With PBEsol, we obtain for ScIrO4 (space group P2_1/c) a bulk modulus of 189 GPa.
Calculations on the (11-20) surface of PdAl4Si (space group R-3m) (6.3 Å film) with r2SCAN yield a calculated band gap of 0.00 eV.
With MACE-MPA-0 (machine-learned potential), we obtain for a neutral Te-site vacancy (V(Te)) (next to 3 Cd and 1 Mg) in MgCd2HgTe4 (space group Pm) (supercell size: 32 atoms, reference: pure elements) a defect formation energy of 2.76 eV.
Calculations on the (110) surface of Hf3MoRu2 (space group P4/mmm) (11.4 Å film) with PBEsol yield a work function of 4.38 eV.